Relaxed structures from a DFT study of these cases:
- a 2-atom Sb cluster on bare RuO2(110)
- a single Sb adatom on bare RuO2(110)
- a 3-atom Sb cluster on bare RuO2(110)
- a 4-atom Sb cluster on bare RuO2(110)
- a 5-atom Sb cluster on bare RuO2(110)
- a 6-atom Sb cluster on bare RuO2(110)

They can include metastable forms and reference structures, such as a clean host or a free molecule. Learned potentials proposed many of the starting structures, and made any amorphous part.

A slab (O72Ru36Sb6, net moment 8.7 μB), relaxed in r2SCAN+rVV10 with the first 36 atoms held:
114
Lattice="11.253 0 0 -4.1649 10.4539 0 0 0 27.3" pbc="T T F"
O 0 0 2
O 8.684 1.742 2
O 6.114 3.484 2
O 3.544 5.227 2
O 0.975 6.969 2
O -1.595 8.711 2
O 2.367 0.725 3.229
Ru 4.342 0.871 3.229
Ru 9.968 0.871 3.229
O 6.316 1.017 3.229
O -0.202 2.467 3.229
Ru 1.772 2.613 3.229
Ru 7.399 2.613 3.229
O 3.747 2.759 3.229
O 8.481 4.21 3.229
Ru -0.797 4.356 3.229
Ru 4.829 4.356 3.229
O 1.177 4.502 3.229
O 5.912 5.952 3.229
Ru 2.259 6.098 3.229
Ru 7.886 6.098 3.229
O -1.393 6.244 3.229
O 3.342 7.694 3.229
Ru -0.31 7.84 3.229
Ru 5.316 7.84 3.229
O 7.291 7.986 3.229
O 0.772 9.437 3.229
Ru -2.88 9.582 3.229
Ru 2.747 9.582 3.229
O 4.721 9.728 3.229
O 0 0 4.457
O 8.684 1.742 4.457
O 6.114 3.484 4.457
O 3.544 5.227 4.457
O 0.975 6.969 4.457
O -1.595 8.711 4.457
O 4.357 0.867 5.106
O 1.779 2.617 5.097
O -0.797 4.362 5.099
O 7.88 6.118 5.11
O 5.312 7.853 5.127
O 2.763 9.583 5.124
Ru 3.062 1.741 6.32
Ru 0.489 3.488 6.318
Ru 9.155 5.247 6.335
Ru 0 0.008 6.409
O 1.977 0.152 6.373
O 6.716 1.602 6.395
Ru 8.69 1.748 6.408
O -0.591 1.895 6.363
O 4.144 3.339 6.373
Ru 6.117 3.494 6.398
O 8.089 3.639 6.369
O 1.573 5.082 6.378
Ru 3.551 5.231 6.394
O 5.523 5.384 6.366
O -0.998 6.829 6.38
Ru 0.981 6.973 6.397
Ru 6.601 6.986 6.374
O 2.957 7.12 6.38
O 7.686 8.573 6.397
Ru -1.589 8.718 6.399
Ru 4.033 8.713 6.402
O 0.391 8.861 6.375
O 5.114 10.311 6.407
Ru 1.492 10.443 6.363
O 4.341 0.866 7.557
O 1.768 2.608 7.568
O -0.805 4.348 7.551
O 7.879 6.07 7.586
O 5.315 7.839 7.648
O 2.743 9.589 7.65
O 0.003 0.046 8.342
O 8.709 1.78 8.329
O 6.122 3.538 8.333
O 3.576 5.229 8.3
O 0.999 6.987 8.318
O -1.565 8.739 8.319
Ru 4.342 0.916 9.408
Ru 1.77 2.623 9.42
Ru -0.771 4.357 9.4
O 6.287 1.076 9.528
Ru 2.287 6.1 9.525
O -1.32 6.238 9.544
Ru -0.273 7.862 9.549
O 7.317 8.011 9.476
Ru -2.862 9.601 9.533
O 2.382 0.743 9.649
Ru 9.937 0.874 9.581
Ru 7.407 2.673 9.572
O 3.731 2.781 9.601
Ru 4.856 4.384 9.607
O 1.191 4.503 9.586
Ru 7.912 6.129 9.582
O 3.334 7.689 9.562
O 0.738 9.495 9.628
O 4.695 9.754 9.623
O -0.206 2.473 9.662
O 8.528 4.245 9.669
O 5.965 5.97 9.673
Ru 5.311 7.855 9.67
Ru 2.739 9.602 9.706
O 6.121 3.529 10.714
O 1.049 7.024 10.836
O 8.583 1.694 10.909
O 3.575 5.267 10.884
O -1.661 8.592 10.866
O 7.071 10.387 10.882
Sb 6.382 8.836 11.945
Sb -2.531 7.141 11.975
Sb 7.255 0.699 12.062
Sb 2.053 8.29 12.148
Sb 4.36 6.63 12.177
Sb 4.683 9.729 13.915

A slab (O72Ru36Sb6, net moment 3.7 μB), relaxed in RPBE with the first 36 atoms held:
114
Lattice="11.253 0 0 -4.1649 10.4539 0 0 0 27.3" pbc="T T F"
O 0 0 2
O 8.684 1.742 2
O 6.114 3.484 2
O 3.544 5.227 2
O 0.975 6.969 2
O -1.595 8.711 2
O 2.367 0.725 3.229
Ru 4.342 0.871 3.229
Ru 9.968 0.871 3.229
O 6.316 1.017 3.229
O -0.202 2.467 3.229
Ru 1.772 2.613 3.229
Ru 7.399 2.613 3.229
O 3.747 2.759 3.229
O 8.481 4.21 3.229
Ru -0.797 4.356 3.229
Ru 4.829 4.356 3.229
O 1.177 4.502 3.229
O 5.912 5.952 3.229
Ru 2.259 6.098 3.229
Ru 7.886 6.098 3.229
O -1.393 6.244 3.229
O 3.342 7.694 3.229
Ru -0.31 7.84 3.229
Ru 5.316 7.84 3.229
O 7.291 7.986 3.229
O 0.772 9.437 3.229
Ru -2.88 9.582 3.229
Ru 2.747 9.582 3.229
O 4.721 9.728 3.229
O 0 0 4.457
O 8.684 1.742 4.457
O 6.114 3.484 4.457
O 3.544 5.227 4.457
O 0.975 6.969 4.457
O -1.595 8.711 4.457
O 1.778 2.617 5.146
O -0.795 4.366 5.149
O 4.355 0.868 5.157
O 7.883 6.119 5.162
O 5.315 7.854 5.18
O 2.761 9.582 5.175
O 1.971 0.145 6.431
O 6.72 1.604 6.444
Ru 3.061 1.742 6.397
Ru 8.689 1.748 6.441
O -0.595 1.891 6.416
O 4.151 3.346 6.436
Ru 0.491 3.489 6.392
Ru 6.121 3.492 6.448
O 8.088 3.633 6.42
O 1.58 5.09 6.437
Ru 3.555 5.233 6.441
Ru 9.156 5.247 6.411
O 5.523 5.379 6.424
O -0.994 6.835 6.44
Ru 0.984 6.975 6.443
Ru 6.603 6.984 6.448
O 2.957 7.12 6.431
Ru -1.59 8.718 6.447
O 0.387 8.857 6.429
Ru 1.489 10.444 6.438
Ru -0.003 0.007 6.457
O 7.686 8.577 6.453
Ru 4.033 8.715 6.472
O 5.115 10.313 6.454
O -0.799 4.353 7.644
O 4.339 0.866 7.655
O 1.764 2.605 7.662
O 7.874 6.073 7.681
O 5.314 7.843 7.74
O 2.744 9.585 7.741
O -0.009 0.039 8.435
O 8.701 1.772 8.404
O 6.147 3.526 8.425
O 3.586 5.252 8.393
O 1.008 7.002 8.406
O -1.568 8.739 8.41
Ru 4.337 0.91 9.549
Ru -0.756 4.348 9.538
Ru 1.76 2.631 9.564
O 7.322 8.003 9.644
O 2.385 0.745 9.745
Ru 9.922 0.875 9.71
O 6.287 1.054 9.696
Ru 7.427 2.649 9.699
O 3.724 2.774 9.693
Ru 4.865 4.376 9.705
O 1.202 4.518 9.68
Ru 2.289 6.104 9.654
O -1.328 6.227 9.664
Ru -0.276 7.853 9.66
Ru -2.871 9.603 9.651
O -0.21 2.463 9.778
O 8.547 4.249 9.803
O 5.971 5.969 9.832
Ru 7.929 6.12 9.756
O 3.334 7.694 9.766
Ru 5.312 7.85 9.822
O 0.73 9.492 9.783
O 4.693 9.75 9.789
Ru 2.729 9.595 9.894
O 6.145 3.507 10.82
O 3.569 5.248 11.042
O 1.034 7.009 10.989
O -1.653 8.593 11.012
O 7.069 10.414 11.041
O 8.606 1.713 11.124
Sb -2.522 7.133 12.181
Sb 6.375 8.837 12.159
Sb 7.261 0.721 12.322
Sb 4.338 6.569 12.433
Sb 2.025 8.275 12.395
Sb 4.66 9.686 14.21
